{"formula": "PdCo3Ti4", "sg": "R-3m", "case": "neutral Co-on-Pd antisite defect, simulation box of 32 atoms", "xc": "vdW-DF-cx", "electronic density of states near the Fermi level (within about 0.4 eV) [states/eV per atom]": 1.293, "spin polarization near EF [%]": 3.24, "total spin magnetic moment of the cell [μB]": 7.122, "largest on-site spin moment [μB]": 0.818}